r²SCAN predicts that tetragonal RuPt8 [I4/mmm, No. 139] has a shear modulus of 81 GPa and a Young's modulus of 221 GPa.